DFT results

According to DFT-r2SCAN, a (131) slab of As3Ba2Y (C2/m, monoclinic) has a VBM depth below vacuum of 2.98 eV.
According to DFT-r2SCAN, a (001) slab of Na2O7Sn3 (Pnma, orthorhombic) has a VBM depth below vacuum of 5.91 eV.
At the DFT-r2SCAN level, a (100) slab of K2O7Zn6 (P42/mnm, tetragonal) shows a VBM depth below vacuum of 5.14 eV.
At the r2SCAN+rVV10 level, a (102) slab of ordered Cd0.75Zn0.25S (I-42m, tetragonal) shows a VBM depth below vacuum of 6.28 eV.
At the DFT-r2SCAN level, a (100) slab of Ba2Bi2O5 (P21/c, monoclinic) shows a VBM depth below vacuum of 5.00 eV.
At the r2SCAN+rVV10 level, a (114) slab of ordered CdTe0.75S0.25 (P-4m2, tetragonal) shows a VBM depth below vacuum of 5.64 eV.
According to DFT-r2SCAN, a (111) slab of C-type Lu2O3 has a VBM depth below vacuum of 5.68 eV.
According to r2SCAN+rVV10, a (102) slab of AsOYZn (P4/nmm, tetragonal) has a VBM depth below vacuum of 3.91 eV.
At the r2SCAN+rVV10 level, a (001) slab of AgIn3Sb2Te2 (P-4m2, tetragonal) shows a VBM depth below vacuum of 5.39 eV.
At the r2SCAN+rVV10 level, a (111) slab of fluorite CaF2 shows a VBM depth below vacuum of 8.53 eV. As measured, CaF2 (Fm-3m) has an ionisation energy of 11.96 eV (printed as work function, counted from valence band top).
At the r2SCAN+rVV10 level, a (100) slab of AuKSe2 (P4/mbm, tetragonal) shows a VBM depth below vacuum of 5.54 eV.
According to DFT-r2SCAN, the (110) surface of GeSe2 (I-42d) has a VBM depth below vacuum of 5.93 eV.
According to DFT-r2SCAN, a (001) slab of BaO3Si (P212121, orthorhombic) has a VBM depth below vacuum of 5.14 eV.
According to DFT-r2SCAN, a (010) slab of pyroxene-type BiGaO3 has a VBM depth below vacuum of 4.89 eV.
At the DFT-r2SCAN level, a (210) slab of Cd4MnTe5 (I-4, tetragonal) shows a VBM depth below vacuum of 5.55 eV.
According to r2SCAN+rVV10, a (10-2) slab of CF3ORb (P21/c, monoclinic) has a VBM depth below vacuum of 7.48 eV.